First-principles data

crystal & space group & system & functional & remark & surface energy [J/m²] \\
\hline
Nb5Ru6Pd & Immm & (001) surface, 19.1 Å film & DFT-HSE06 & doubtful: it includes the strain energy of another functional's geometry & 2.79 \\
(110)-oriented tetragonal PdAl$_{4}$Si surface & I4$_{1}$/amd & t$_{film}$ = 10.5 Å & DFT-PBEsol & - & 1.18 \\
(100)-oriented tetragonal MgNiSi surface & P4/nmm & t$_{film}$ = 3.8 Å & PET-OMat-S (machine-learned potential) & - & 1.15 \\
NbRuNiAl & F-43m & (110) surface, 10.7 Å film & PET-OMat-S (machine-learned potential) & - & 1.83 \\
(100)-oriented tetragonal Fe$_{4}$Ni$_{5}$ surface & I4/mmm & t$_{film}$ = 3.8 Å & DFT-r2SCAN & - & 2.54 \\
(11$\bar{2}$0)-oriented trigonal TiTaC surface & P3m1 & t$_{film}$ = 6.1 Å & PET-OMat-S (machine-learned potential) & - & 2.85 \\
(010)-oriented monoclinic Sc$_{6}$SiSe$_{5}$ surface & C2/m & t$_{film}$ = 5.7 Å & DFT-r2SCAN & - & 0.90 \\
(001)-oriented orthorhombic Sn$_{4}$OF$_{6}$ surface & P2$_{1}$2$_{1}$2$_{1}$ & t$_{film}$ = 8.0 Å & DFT-PBEsol & - & 0.16 \\
(110)-oriented tetragonal VMo$_{4}$Ir$_{5}$ surface & P4/mmm & t$_{film}$ = 7.7 Å & DFT-HSE06 & doubtful: it includes the strain energy of another functional's geometry & 3.52 \\
(110)-oriented cubic NbRhSb surface & F$\bar{4}$3m & t$_{film}$ = 6.5 Å & DFT-PBEsol & - & 1.31 \\
(101)-oriented tetragonal BaCaPb surface & P4/nmm & t$_{film}$ = 17.8 Å & WC & doubtful: it includes the strain energy of another functional's geometry & 0.78 \\
(001)-oriented cubic PdHg surface & P2$_{1}$3 & t$_{film}$ = 13.0 Å & HSEsol+SOC & doubtful: it includes the strain energy of another functional's geometry & 0.91 \\
(010)-oriented monoclinic Sc$_{6}$SiSe$_{3}$S$_{2}$ surface & C2/m & t$_{film}$ = 11.2 Å & PET-OMAD-S (machine-learned potential) & - & 1.08 \\
orthorhombic triuranium octoxide (U$_{3}$O$_{8}$) & Cmmm & (100) face, t$_{film}$ = 10.4 Å & DFT-PBEsol & - & 0.62 \\
(010)-oriented orthorhombic BaCaCdAs$_{2}$ surface & Cmc2$_{1}$ & t$_{film}$ = 8.8 Å & PET-OMat-S (machine-learned potential) & - & 0.53 \\
(0001)-oriented rhombohedral Pd$_{3}$AuSb$_{8}$ surface & R$\bar{3}$ & t$_{film}$ = 11.3 Å & DFT-PBEsol & - & 0.99 \\
(010)-oriented orthorhombic HfCo$_{6}$Ga$_{5}$ surface & Cmmm & t$_{film}$ = 12.2 Å & HISS & doubtful: it includes the strain energy of another functional's geometry & 0.45 \\
(100)-oriented tetragonal TiTa$_{8}$ surface & I4/mmm & t$_{film}$ = 19.6 Å & r2SCAN+SOC & doubtful: it includes the strain energy of another functional's geometry & 2.72 \\
(001)-oriented cubic PdSbF$_{6}$ surface & Fm$\bar{3}$m & t$_{film}$ = 4.2 Å & DFT-HSE06 & doubtful: it includes the strain energy of another functional's geometry & -0.04 \\
(100)-oriented orthorhombic HfMoGe surface & Pnma & t$_{film}$ = 3.5 Å & DFT-r2SCAN & - & 2.60 \\
(001)-oriented monoclinic NbRh surface & P2/m & t$_{film}$ = 4.5 Å & DFT-PBEsol & - & 2.32 \\
(100)-oriented tetragonal La$_{4}$Sn$_{2}$O surface & I4/mmm & t$_{film}$ = 7.2 Å & r2SCAN+D3(BJ)-ATM & - & 1.03 \\
(110)-oriented monoclinic AuSbTe surface & C2/c & t$_{film}$ = 4.2 Å & vdW-DF2 & doubtful: it includes the strain energy of another functional's geometry & 0.16 \\
monoclinic aluminum niobate (AlNbO$_{4}$) & C2/c & (110) face, t$_{film}$ = 8.6 Å & DFT-PBEsol & - & 1.52 \\